1. gas-phase dissociative ionization e⁻ + SiCl3(OiPr) → SiCl2(OiPr) + Cl⁺ + 2 e⁻: CCSD(T)//ωB97X-D3(BJ) (remark: not checked against measurements) minimum energy thermochemically required for the reaction at 0 K 17.74 eV
2. SiO2/GaN structure with polar interfaces, N atom (bonded to 4 Ga at 1.87 to 1.98 Å; 2.0 Å from the defect's centre; 1.6 Å into the GaN from the interface at the Ga face (0001) of GaN) at a Ga dangling bond (backed by three N) (charge 0; spin moment 1 μB; 0.7 Å into the GaN from the interface at the Ga face (0001) of GaN) in a stack: PBEsol ΔSCF on HSE06 geometries (remark: atoms' shifts narrowly missed their lab check; one small model of the interface; the mean of any spin-split line) N 1s BE shift (reference: mean line position inside defect-free GaN) -0.53 eV
3. Si vacancy near the interface between SiO2 and relaxed Si0.25Ge0.75(001), 1.0 Å into the Si0.25Ge0.75 from interface 1, at a site bonded to 1 Ge + 1 O + 2 Si: DFT-HSE06 (remark: one site in one model; a nearby site is lower; a lower state of another sort isn't counted; includes a wider rearrangement of the stack; its rebonding leaves an atom further out short of a bond; this method missed its lab check; includes rebonding) defect level above the Si0.25Ge0.75 VBM for a change of charge from -1 to 0 with atoms frozen in the initial-state geometry -0.05 eV, relaxation energy after the vertical transition from charge -1 to 0 0.28 eV, ΔQ = (Σ mi ΔR_i²)^½ between charge states 0 and -1 14.2 amu^½ Å
4. (101) surface of α-cristobalite SiO2 with a single-silanol density of 4.9 nm⁻², etch step (*NH)SiF3 + HF(g) + H2O(g) → *NH2 + H2O(g) + SiF4(g) (HF breaking the last Si-N back bond, with H2O as the proton's relay), 1.63 nm² cell: RPBE//r2SCAN+rVV10 (remark: r2SCAN+rVV10 missed its lab check on barriers; a lower path may exist; the reference surface relaxed to a lower form) transition-state energy relative to the separated reactants 0.41 eV
5. non-crystalline In-Zn oxide of metal composition In:Zn = 1:5, O atom (neighbours Zn at 1.98 Å (which has 2 O), Zn at 2.04 Å (4 O), Zn at 2.16 Å (4 O), In at 2.22 Å (5 O), Zn at 2.28 Å (4 O); 3.1 Å from the defect) at an O vacancy holding one H (charge 0; as H on metal; the missing O was bonded to 1 In and 3 Zn; nearest metals Zn at 1.7 Å, Zn at 2.0 Å, Zn at 2.2 Å, In at 2.7 Å and Zn at 3.2 Å): LAK on r2SCAN geometries (remark: a learned potential made the glass) atomic s spin population ρs in the PAW sphere 0.006 electrons, p-electron spin moment of the atom within its PAW sphere 0.058 electrons
6. near-interface V_O–H defect in the Al2O3/GaN(0001) stack, 2.7 Å into the amorphous Al2O3 from interface 1, the Ga face, (0001), of GaN against Al2O3: DFT-HSE06 (remark: one site in one model; shallow levels aren't counted; the passivant doesn't stay bonded at the defect; includes a wider rearrangement of the stack; its depth differs with its charge) q(EF = E_VBM), GaN 3 e, thermodynamically stable charge state at EF = E_CBM in GaN 1 e
7. SiO2 on 3C-SiC(001), mean line of the regular O atoms inside the amorphous SiO2 in a stack: r2SCAN ΔSCF on HSE06 geometries (remark: one small model of the interface) core-level O 1s binding energy (from the valence band maximum of 3C-SiC, calibrated to one measured line) 531.18 eV
8. reconstructed bare monoclinic HfO2(001), then sulfur-substituted (S for O, 0.9 per 100 Å²), recoil ejection of S from the surface, kick along the outward normal to the S atom, which has 3 S-Hf bonds to the surface and is outermost, 1.06 nm² cell at 0 K, one trajectory after a recoil of 8.566 eV: r2SCAN molecular dynamics E⊥(S) at t = 7.62 fs 7.78 eV, E⊥(S) at t = 15.91 fs 5.96 eV, E⊥(S) at t = 23.9 fs 4.23 eV, E⊥(S) at t = 35.81 fs 2.40 eV, E⊥(S) at t = 51.76 fs 1.37 eV, E⊥(S) at t = 69.76 fs 0.94 eV
9. non-crystalline In-Ga oxide of metal composition In:Ga = 2:1, In atom (bonded to 6 O; 3.78 Å from the defect) at interstitial H (charge -1; as a hydroxyl; nearest metals Ga at 2.5 Å, In at 2.6 Å, In at 2.7 Å, Ga at 2.8 Å and In at 3.5 Å): DFT-r2SCAN (remark: not checked against measurements; a learned potential made the glass; it may ionize in a larger cell; metals trap two of the electrons, and in HSE06 such forms are almost never as stable as charge +1; without the cell's charged background, about 0.2 eV higher per unit of positive charge; with the core hole its sign may differ) In 1s XPS binding energy shift (initial-state approximation) referenced to the mean of all In sites in the defect-free film -0.37 eV, initial-state chemical shift of the In 1s XPS binding energy from the same atom's defect-free value -0.16 eV
10. (CH3)3CNH2* → (CH3)3CNH* + H* on Mo(110), 1.1 C6H5CH3 per nm² precoverage, 1.75 nm² cell: harmonic transition-state theory on RPBE//rev-vdW-DF2 (remark: any barrier to entering the layer is left out; may be too fast, as any rise to the separated fragments isn't counted) common logarithm of the reaction probability per surface collision from the gas phase at 300 °C, layer blocking not included -9.7
11. BN (F-43m), C on B's site next to a vacancy of B, charge -1, spin 1/2, about Cs symmetry, nucleus: N with 4 B at 1.56 to 1.59 Å, 2.43 Å from the atom with the most spin: DFT-HSE06 ¹⁴N isotropic hyperfine coupling constant 7.77 MHz, dipolar hyperfine coupling T of ¹⁴N (A∥ = A_iso + 2T) 2.46 MHz, ¹⁴N NQCC 0.09 MHz, integrated spin magnetization in the atom's Voronoi volume 0.038 electrons, s contribution to the site's PAW-sphere spin magnetisation 0.003 electrons, atomic p spin population ρp (PAW sphere) 0.029 electrons
12. V_O near the a-HfO2/a-InGaZn4O7 interface, 1.8 Å into the amorphous InGaZn4O7 from interface 1: DFT-r2SCAN (remark: one site in one model; one charge is only metastable; the glass itself may hold the carrier; a lower structure may be missing; the same calculation in HSE06 missed its lab check) thermodynamic transition level ε(+2/0) relative to the valence band maximum of amorphous InGaZn4O7 2.13 eV
13. amorphous In-Ga oxide (In:Ga = 1:5), Ga atom (neighbours O at 1.85, 1.89, 2.00 and 2.04 Å; H at 1.60 Å; nearest metal Ga at 2.92 Å; 1.6 Å from the defect) at an O vacancy with one H 4.1 Å away (charge +1; as H on metal; the missing O was bonded to 3 Ga; the metals nearest to the vacant site are Ga at 2.2 Å, Ga at 2.6 Å, Ga at 2.9 Å, Ga at 3.1 Å and Ga at 3.1 Å): HSE06 on r2SCAN geometries (remark: such values missed their lab check; a learned potential made the glass) ⁷¹Ga QCC (C_Q) -17.2 MHz, asymmetry ηQ of the quadrupole coupling tensor 0.71
14. beta-Ga2O3, Mn-for-Ga substitution, octahedral Ga site, charge +1, 3 unpaired electrons, no free-carrier scattering, 1e20 defects/cm³, averaged over directions: HSE06 (partly with r2SCAN force constants) + T-matrix and Boltzmann transport (remark: the same calculation in r2SCAN missed its lab check on dopants that give free carriers; the defect's scattering is probably a little low; leaves out scattering by the defect's spin or reorientation) κL (300 K, defect IFC perturbation only) 15.6 W m⁻¹ K⁻¹
15. interstitial O impurity in the subsurface of Ir(211) (stepped), 1.4 O atoms/nm², most stable site 2.15 to 4.3 Å deep: rev-vdW-DF2 (remark: this method missed its lab check on pure metals) energy of absorption of oxygen with respect to gaseous H2O minus H2 (negative when exothermic) 4.42 eV, energy relative to the O adatom 4.65 eV
16. overall deposition reaction WF6(g) + 3 H2O(g) → W(s) + 3/2 O2(g) + 6 HF(g): ωB97M(2) with measured sublimation enthalpies (remark: the same calculation in ωB97M-V missed its lab check) 298 K reaction enthalpy 9.59 eV